Simulation summary

Mg2Pd3Zn4 (C2/m) by r²SCAN -> colour parameter L* 83, CIELAB a* (+ red, − green) 4, CIELAB b* (+ yellow, − blue) 6, chroma C* 7
B2 GdCu by r²SCAN -> average Gd Bader charge 1.30 e, average Cu Bader charge -1.30 e
zinc antimonite (ZnSb$_2$O$_4$) (P4$_2$/mbc) by GW (G0W0 from r2SCAN) -> theoretical E$_{gap}$ 4.36 eV
BaAuSn$_2$Ge (I4mm) by r²SCAN -> V/N 26.4 A^3/atom
MgRh$_2$Ga (Fm$\bar{3}$m) by r²SCAN -> bulk modulus B 175 GPa
Sc4SiSb (C2/c) by r²SCAN -> μ_0M_s 0.23 T, spin polarization P at the Fermi energy -5 %
NaNiFeF6 (P-31c) by r2SCAN+U -> theoretical E$_g$ (direct) 3.51 eV
Am$_2$O$_2$(CO$_3$) (Cmcm) by r²SCAN -> Am-site μ$_{spin}$ magnitude (incl. SOC) 5.24 Bohr magnetons, total spin magnetization with SOC 11.69 μB per formula unit
ZrNiAuAl (P$\bar{6}$m2) by r²SCAN -> intensity reflection coefficient at 450 nm 50 %, intensity reflection coefficient at 550 nm 49 %, intensity reflection coefficient at 633 nm 44 %, intensity reflection coefficient at 650 nm 43 %
tungsten bronze K$_2$LaNb$_5$O$_{15}$ by r2SCAN shifted to the HSE06 gap -> refractive index n (λ → ∞) 2.21, optical permittivity ε$_{opt}$ 4.89, n(589 nm) 2.30, birefringence Δn at long wavelengths 0.028, birefringence (λ = 589 nm) 0.038, Abbe number V$_d$ 19
LiZn(CO$_3$)(OH) (Pmn2$_1$) by r2SCAN + spin-orbit coupling -> spin-orbit-induced spin splitting in the valence band 0.00 meV, SOC-induced conduction-band spin splitting 0.00 meV
LaMgPd$_6$ (P4/mmm) by r²SCAN -> elastic stiffness C11 158 GPa, elastic stiffness C12 109 GPa, elastic stiffness C13 112 GPa, elastic stiffness C33 158 GPa, elastic stiffness C44 52.7 GPa, elastic stiffness C66 46.4 GPa
Cu2PtAl (F-43m) by r²SCAN -> unscreened Drude plasma energy 8.37 eV, lowest plasmon excitation energy 16.22 eV, LSPR quality factor −ε′/ε″ (λ = 633 nm) 1.7, solar-weighted absorptance of an optically thick sample 22 %, T$_{lum}$ (film thickness 10 nm) 45 %, absorptive part ε$_2$ of the interband dielectric function averaged from 800 to 2500 nm 17
ordered CrSn$_{0.5}$Ge$_{0.5}$O$_4$ (C2/m) by r2SCAN+U -> electron DOS effective mass 1.8 m0, electron effective density of states (Nc) at 300 K 5.8e+19 per cm³, ΔE to next CB (same spin) 0.44 eV, E$_{CBM}$(opposite spin) − E$_{CBM}$ 2.03 eV, effective mass of a hole (m*$_h$) 0.97 m0, hole DOS effective mass 1.1 m0
LaMg$_3$Sb$_3$ (R$\bar{3}$) by r2SCAN+rVV10 -> E_above_hull 0.0 meV/atom, cohesive energy per atom 3.37 eV/atom, density 4.44 g/cm3, spin-orbit-corrected formation energy per atom -0.787 eV/atom
Si(NH3)2F4 (P21/c) by r2SCAN+rVV10 -> bulk modulus B 18 GPa
Li2Mg2Rh2InGa (P-4m2) by r²SCAN -> gallium 4s occupation number per atom 1.3, occupied Ga 4s band centre relative to E$_F$ -6.80 eV, gallium 4p occupation number per atom 2.7, occupied Ga 4p band centre relative to E$_F$ -2.85 eV
LaPdIn4 (Cmcm) by r²SCAN -> average La Bader charge 1.40 e, average Pd Bader charge -1.02 e, average In Bader charge -0.10 e
C$_{16}$H$_8$F$_4$I$_2$N$_4$ (P$\bar{1}$) by r2SCAN+rVV10 -> electric field gradient V$_{zz}$ at I 133 ×10²¹ V/m², electric field gradient asymmetry η at the iodine nucleus 0.07, magnitude of e²qQ/h at the I site 2205 MHz, frequency of the uppermost I NQR line 661 MHz
ScTi2Cu6 (R-3m) by r²SCAN -> d(log moment)/d(log volume) 1.84, B 122 GPa
YFeCoSi$_2$ (I$\bar{4}$m2) by r²SCAN -> Co–Si nearest-neighbor distance 2.26 Å, Fe–Si nearest-neighbor distance 2.26 Å, Y–Si nearest-neighbor distance 3.05 Å
C$_{20}$H$_{19}$NO$_4$S (P1) by r2SCAN+rVV10 -> E_above_hull 190 meV/atom, cohesive energy per atom 5.03 eV/atom, density 1.43 g/cm3
C$_{12}$H$_{16}$Br$_2$ (P2$_1$/c) by r2SCAN+rVV10 -> V/N 9.2 A^3/atom
CsCuBr3 (C2221) by r2SCAN+rVV10 -> elastic stiffness C44 10.5 GPa, elastic stiffness C55 9.7 GPa, elastic stiffness C66 12.7 GPa
Rb$_6$AgCl$_5$ (C2/m) by r2SCAN+rVV10 -> hole mass along an axis tilted 15° from [10$\bar{1}$] 8.5 m0, m*$_h$,b 9.3 m0, hole mass along an axis tilted 15° from [101] 11 m0
SrLa$_3$Mn$_4$O$_{12}$ (Im$\bar{3}$m) by r2SCAN+U -> optical absorption per unit volume of a small spherical particle in water between 400 and 700 nm 16 μm²/μm³, optical absorption per unit volume of a small spherical particle in water between 700 and 1350 nm 23 μm²/μm³
Y$_4$AgGa$_{12}$ (Im$\bar{3}$m) by r²SCAN -> colour parameter L* 85, CIELAB a* (+ red, − green) 0.00, CIELAB b* (+ yellow, − blue) -1, chroma C* 1
K$_2$CoCr$_4$O$_{14}$·2H$_2$O (P$\bar{1}$) by r2SCAN+U -> B/G ratio 2.34, longitudinal wave velocity 3.91 km/s, transverse elastic wave velocity v$_t$ 2.04 km/s, Debye sound velocity v$_D$ 2.28 km/s, T$_{Debye}$ 286 K, minimum phonon thermal conductivity 0.79 W m-1 K-1
Ca$_3$Pd$_4$Sn$_2$ (C2/m) by r²SCAN -> ρλ product along the least favorable axis 53.2 ×10⁻¹⁶ Ω m²
ThRuGa2 (P21/m) by r²SCAN -> thorium 6d occupation number per atom 2.7, occupied Th 6d band centre relative to E$_F$ -3.19 eV, thorium 5f occupation number per atom 0.7, occupied Th 5f band centre relative to E$_F$ -1.87 eV, ruthenium 4d occupation number per atom 7.3, occupied Ru 4d band centre relative to E$_F$ -2.51 eV
Ba$_8$PdAu$_4$ (R$\bar{3}$m) by r²SCAN -> Re(ε) at 633 nm -6.1, imaginary part of the dielectric constant at a wavelength of 633 nm 8.2
LaNiP (P6$_3$/mmc) by r²SCAN -> La-5d N(E$_F$) per eV per La atom 0.52, La-4f N(E$_F$) per eV per La atom 0.048, Ni-3d N(E$_F$) per eV per Ni atom 0.31, P-3p N(E$_F$) per eV per P atom 0.17